Calculated properties

1. CdI$_2$ (cadmium iodide), Zn$_\text{Cd}$ in a sheet, 1 out of 16: optPBE-vdW electron affinity 4.12 eV
2. Co2AuSi4 (R-3m): DFT-r2SCAN density of states within about 0.4 eV of the Fermi level 0.377 states/eV per atom
3. TiCo2Ge (Fm-3m), (110) surface, 8.2 Å film: DFT-PBEsol net magnetic moment 0.15 μB/atom
4. NaCl-type indium arsenide, (110) facet, 8.0 Å thick layer: DFT (LDA) (remark: doubtful: it includes the strain energy of another functional's geometry) surface energy 0.70 J/m2; vs experiment: InAs (F-43m): surface energy 0.43 J/m² (single crystal, (110) face, indentation)